At the r2SCAN+rVV10 level, Li₂ZnIn₂S₅ (#2) shows a crystallographic density D_x of 4.35 g/cm3, an energy relative to the most stable decomposition products of 81 meV per atom and a cohesive energy E_c of 3.57 eV/atom.
At the r2SCAN+U level, K4Ti2Ta2O11 (Cm) shows a net magnetization of 0.00 Bohr magnetons per atom.
At the r2SCAN+D4 level, CuAu₃I₄ (#12) shows a crystallographic density D_x of 7.55 g/cm3 and an energy relative to the most stable decomposition products of 39 meV per atom.
At the G₀W₀@r2SCAN, before the exciton level, RbKSe (F-43m) shows a one-shot GW bandgap before subtracting the exciton binding energy of 3.87 eV.